Calculated properties

1. InGaZnO4 in a low-density amorphous state at 5.53 g/cm³, In atom (neighbours O at 2.15, 2.15, 2.18, 2.22, 2.30 and 2.45 Å; H at 2.15 Å; nearest metal Zn at 2.93 Å; 2.15 Å from the defect) at interstitial H (charge 0; as H on metal; nearest metals Zn at 1.8 Å, In at 2.2 Å, In at 3.0 Å, Zn at 3.1 Å and Zn at 3.3 Å): LAK on r2SCAN geometries (remark: a learned potential made the glass; the structure isn't a minimum in HSE06; the isotropic part lacks core polarization; this form is never the stable one in HSE06) isotropic hyperfine constant A_iso of ¹¹⁵In -143 MHz, A_min(¹¹⁵In) (hyperfine principal value of smallest magnitude) -126 MHz, intermediate-magnitude principal value of the ¹¹⁵In hyperfine tensor -149 MHz, ¹¹⁵In A-tensor principal value (largest by absolute value) -153 MHz